DFT results

At the ωB97M-V//r2SCAN+rVV10 level, AlMe3 adsorbed on hydroxylated monoclinic HfO2(001), with 7.6 bridging OH per nm² (coverage 0.95 per nm², intact) (remark: not checked against measurements) shows an adsorption energy with respect to half a free trimethylaluminium dimer of -1.33 eV.
According to r²SCAN, an O atom (bonded to 4 In; to 3 In without the defect; 3.36 Å from the defect) at interstitial H (charge -1; as a hydroxyl; nearest metals In at 2.7 Å, In at 2.8 Å, In at 2.9 Å, Ga at 2.9 Å and Zn at 3.1 Å) in amorphous In-Ga-Zn oxide (In:Ga:Zn = 3:1:1) (remark: not checked against measurements; a learned potential made the glass; it may ionize in a larger cell; metals trap two of the electrons, and in HSE06 such forms are almost never as stable as charge +1; includes a lasting rearrangement of the glass; without the cell's charged background, about 0.2 eV higher per unit of positive charge; with the core hole its sign may differ) has an initial-state O 1s core-level shift (CLS) from the mean O binding energy in the defect-free film of 0.51 eV and an initial-state oxygen 1s core-electron binding energy minus that of the same atom without the defect of 1.00 eV.
According to HSE, lanthanum on the aluminum site (LaAl) in alpha-aluminum oxide (#167) (charge +2, spin 1, about C1 symmetry, nucleus: O with 3 Al at 1.87 to 1.95 Å, 1 O at 2.10 Å and 1 La at 2.23 Å, 2.1 Å from the atom with the most spin) has an isotropic hyperfine parameter a for ¹⁷O of -37.2 MHz, a ¹⁷O anisotropic hfi parameter (A∥ − a)/2 of -31.2 MHz, a quadrupolar coupling constant χ of oxygen-17 of -5.49 MHz, a quadrupole asymmetry parameter of 0.33, an integrated spin magnetization in the atom's Voronoi volume of 0.366 electrons and an integrated s spin density inside the atomic PAW sphere of 0.011 electrons.
At the RPBE//rev-vdW-DF2 level, the reaction AlH3(N(CH3)3)* → AlH3* + N(CH3)3* on Al/Ni-terminated NiAl(110) precovered with 4.3 CO per nm² (0.94 nm² cell) shows an ETS − EIS, with the adsorbed reactant as initial state of 0.73 eV and an energy of the activated complex relative to the reactant in the gas phase of -0.11 eV.
At the rev-vdW-DF2 level, NH3* → NH2* + H* on Mo(110) precovered with 7.1 CO/nm² (1.12 nm² cell) (remark: this method missed its lab check on clean surfaces' barriers; the layer rearranges into a higher form than its reference, and a lower one may exist) shows an ETS − EIS, with the adsorbed reactant as initial state of 1.06 eV, a reverse barrier referenced to the products adsorbed separately of 1.40 eV and a transition-state destabilization relative to the clean surface, both energies referenced to the gas (positive = less stable) of -0.02 eV.
At the transition-state theory with Eckart tunneling on PW6B95-D3(BJ)//ωB97X-D3(BJ) level, the gas-phase ligand exchange WOF4 + BH3 → WH(O)F3 + BH2F (remark: not checked against measurements; in ωB97M-V at 300 °C it's limited by collisions, so only an upper bound; overstated, as the saddle lies below the reactants; a second search found a slower path, over a saddle) shows a log10 of the high-pressure-limit rate constant (cm³ molecule⁻¹ s⁻¹) at 100 °C of -9.2, a log10 of the high-pressure-limit rate constant (cm³ molecule⁻¹ s⁻¹) at 200 °C of -9.3, a log10 of the high-pressure-limit rate constant (cm³ molecule⁻¹ s⁻¹) at 300 °C of -9.4 and a log10 of the high-pressure-limit rate constant (cm³ molecule⁻¹ s⁻¹) at 400 °C of -9.6.
At the GGA-PBEsol level, the band of the bend of OH bonded to Si (mixed with the Si-O stretch of OH bonded to Si; motion of the slab's own bonds; one mode per cell) at the reacting site before the step O-H* + SiMe3(OEt) → O-SiMe3* + EtOH on a-SiO2 terminated by OH at an areal density of 4.1 nm⁻² (1.5 nm² cell) (remark: such values missed their lab check in r2SCAN+rVV10; one small patch, and a learned potential made the glass; less sure, as it couples to atoms that were held) shows a harmonic frequency of 852 1/cm.
At the RPBE on r2SCAN geometries level, Ir on Cu's site in amorphous Cu50Ta50 (mean over sites) (remark: not checked against measurements; a learned potential made the glass; only 2 sites gave a value; sites were chosen for an easy hop of the host's atom) shows an E_bind to an adjacent Cu vacancy (> 0 for attraction) of 0.06 eV and a vacancy exchange barrier with a neighboring Cu vacancy of 0.82 eV.
According to HSE06 on r2SCAN geometries, an O atom (of a hydroxyl; neighbours Ga at 1.92 Å (which has 5 O), Ga at 2.04 Å (5 O); H at 0.973 Å; 0.97 Å from the defect) at interstitial H (charge +1; as a hydroxyl; nearest metals Ga at 2.4 Å, Ga at 2.4 Å, Ga at 2.7 Å, Ga at 2.8 Å and Ga at 3.0 Å) in amorphous indium gallium oxide with an atomic In:Ga ratio of 1:2 (remark: such values missed their lab check; a learned potential made the glass; includes a lasting rearrangement of the glass) has a NQCC C_Q for ¹⁷O of -6.10 MHz and a η (EFG) of 0.63.
According to HSE06 on r2SCAN geometries, an O atom (bonded to 3 In and 1 Zn; 3.20 Å from the defect) at interstitial H (charge +1; as a hydroxyl; nearest metals Ga at 2.5 Å, In at 2.5 Å, In at 2.5 Å, Zn at 2.7 Å and In at 3.3 Å) in In-Ga-Zn oxide (amorphous, 4:1:1 metal atomic ratio) (remark: such values missed their lab check; a learned potential made the glass) has a NQCC C_Q for ¹⁷O of -1.32 MHz.
According to RPBE//rev-vdW-DF2, amidinate ligand loss Al(Me-amd)(C2H5)2* → Al(C2H5)2* + Me-amd* on mixed Al/Co-terminated CoAl(110) (Me-amd: N,N'-dimethylacetamidinate) (remark: this method puts whole depositions too far uphill) has a ΔE_rxn (species adsorbed separately) of -0.50 eV.
At the transition-state theory on HSE06-D3(BJ)//r2SCAN+rVV10 level, the reaction OH* + aniline → NHPh* + H2O on dimerized Si(100)-(2×1) slab bearing one OH per dimer along one side of the row and one H per dimer along the other (1.18 nm² cell, gas at 10 Pa) (remark: r2SCAN+rVV10 missed its lab check on sticking probabilities; with estimated vibrations) shows an Arrhenius activation energy of the surface reaction starting from the adsorbed state at 250 °C of 1.56 eV, a common logarithm of the forward reaction rate coefficient (per second, from the adsorbed state) at 250 °C of -3.0, a log10 of the reverse rate constant in s⁻¹ at 250 °C of 1.3 and a log10 of the fraction of impinging molecules that react at 250 °C of -13.7.
At the r²SCAN level, H interstitial in amorphous In-Zn-O (In:Zn = 1:3) (Fermi level at the conduction band minimum, against ½H2) (remark: a learned potential made the glass; not checked against measurements) shows a σ(E_f) at the most stable site across samples, q = +1 of 0.24 eV and a sample-to-sample standard deviation of the defect formation energy at the lowest-energy site (q = -1, only hydride configurations counted at q = -1) of 0.08 eV.
At the r2SCAN ΔSCF on r2SCAN+rVV10 geometries level, a C atom (bonded to 3 H and C; 0.7 Å above the adsorbate-free surface's top heavy atom) of intact adsorbed AlEt3 on bare amorphous InGaZnO4 (coverage 0.86 per nm²) (remark: not checked against measurements; one small patch, and a learned potential made the glass; at best metastable, as a reacted form is lower) shows a carbon 1s core-electron binding energy shift (ΔCEBE) relative to the C site bonded to 3 H and one C in gaseous Al(C2H5)3 of 0.64 eV, an initial-state part of the C 1s shift (relative to C bonded to 3 H and C in gaseous AlEt3) of 2.07 eV and a final-state (screening) part of the C 1s shift (relative to C bonded to 3 H and C in gaseous AlEt3) of -1.43 eV.
At the harmonic transition-state theory on RPBE//rev-vdW-DF2 level, the Al(CH3)2ClI* → Al(CH3)2I* + Cl* step on the Al-terminated γ-TiAl(110) slab (remark: a lower path, on which other bonds change too, may exist; a reactant or product has no intact minimum; further bonds break past the saddle) shows a decadic logarithm of the forward rate coefficient in s⁻¹ at 200 °C of 3.7, a decadic logarithm of the forward rate coefficient in s⁻¹ at 300 °C of 5.4 and a decadic logarithm of the forward rate coefficient in s⁻¹ at 400 °C of 6.5.
According to PBEsol on HSE06 geometries, arsenic on the silicon site (AsSi) in β-silicon nitride (#176) (charge -2, spin 1/2, about C1 symmetry, nucleus: As with 2 N at 1.88 to 1.91 Å, part of the defect and with the most spin) (remark: this charge is never the stable one) has an integrated spin magnetization in the atom's Voronoi volume of 0.516 electrons.
At the RPBE ΔSCF on r2SCAN+rVV10 geometries level, an N atom (bonded to 3 H, and to Ru of the surface) of intact adsorbed NH3 on bare, unpassivated (110) RuAl (coverage 1.00 per nm²) (remark: its lab check passed, but had no case like this) shows an EB(N 1s) (EF = 0, calibrated to one experimental line) of 400.20 eV.
At the B2GP-PLYP-D3(BJ)//ωB97X-D3(BJ) level, the gas-phase ion-pair formation e⁻ + AlCl3(SMe2) → AlCl3⁻ + Me2S⁺ + e⁻ (remark: not checked against measurements) shows a thermodynamic energy threshold E_thr at 0 K of 8.51 eV.
At the rev-vdW-DF2 level, L10 PtZn (#123) shows a maximum phonon frequency without non-analytical term correction (NAC) of 211 1/cm, an E_ZPE of 0.025 eV/atom and a S_vib at 298 K per mole of formula units of 77.6 J/(mol K).
At the rev-vdW-DF2 level, chd adsorbed on Si-terminated Mo3Si(110) (chd: 1,3-cyclohexadiene) shows a minimum adsorbate–surface C–Si distance of 1.95 Å and a maximum C-C bond length within the adsorbate of 1.54 Å.
According to ωB97M(2)//PBE0-D3(BJ), the gas-phase reaction TaCl5 + SiH4 → TaHCl4 + SiH3Cl (remark: not checked against measurements) has a ΔH‡ (298 K), one step, relative to separated reactants of 73.9 kJ/mol.
According to optB88-vdW//rev-vdW-DF2, the Ti(CH2)_ads → Ti_ads + CH2_ads step on the N/Ti-terminated TiN(100) surface (remark: the same calculation in rev-vdW-DF2 missed its lab check) has an ETS − EIS, with the adsorbed reactant as initial state of 1.88 eV.
At the ωB97M-V//ωB97X-D3(BJ) level, the gas-phase dissociative ionization e⁻ + WO2(OEt)2 → WO(OEt)2 + O⁺ + 2 e⁻ (remark: not checked against measurements) shows a thermodynamic energy threshold E_thr at 0 K of 20.53 eV.
According to r²SCAN, polar o-HfO2 with 25% of the cations replaced by Ce (stress-free, one quasi-random Hf24Ce8O64 cell) has a lattice constant a of 5.324 Å, a unit-cell dimension along the b axis of 5.149 Å and a c of 5.176 Å.